First-principles data

| compound | space group | system | theory | work function φ [eV] |
|---|---|---|---|---|
| (01-18)-oriented BaTh3As4 surface | R-3m, No. 166 | - | r2SCAN+rVV10 | 2.99 |
| (0001)-oriented YZnSn surface | P63/mmc, No. 194 | - | r2SCAN | 2.16 |
| (201)-oriented ZrNi4P2 surface | P42/mnm, No. 136 | no spin | r2SCAN | 4.47 |
| (11-22)-oriented Tb2RhAl3 surface | P63/mmc, No. 194 | - | r2SCAN | 3.58 |
| (10-14)-oriented Sc2AsSe surface | R-3m, No. 166 | - | r2SCAN | 3.29 |
| (211)-oriented Cu3Au-type LiAu3 surface | - | - | r2SCAN | 4.40 |
| Y11Ge10 | I4/mmm | (112) surface | r2SCAN | 3.48 |
| (101)-oriented Au2TeSe2 surface | C2/m, No. 12 | - | r2SCAN+rVV10 | 5.19 |
| (110)-oriented YPd2Ge surface | Pnma, No. 62 | - | r2SCAN | 4.11 |
| (001)-oriented Sc2GeSe surface | I41/amd, No. 141 | - | r2SCAN | 4.12 |
| (331)-oriented cubic Laves phase GdNi2 surface | - | - | r2SCAN | 3.23 |
| (110)-oriented ScNi2Ga surface | Fm-3m, No. 225 | no spin | r2SCAN | 3.91 |
| (101)-oriented Ag2SbSe3 surface | Pnma, No. 62 | - | r2SCAN+rVV10 | 4.99 |
| (101)-oriented Tb5AsSe5 surface | C2/m, No. 12 | - | r2SCAN+rVV10 | 3.19 |
| Ho3Pd3Ga8 | Immm | (112) surface | r2SCAN | 3.93 |
| (10-10)-oriented Y10Ge3Bi3 surface | P-62m, No. 189 | - | r2SCAN | 3.86 |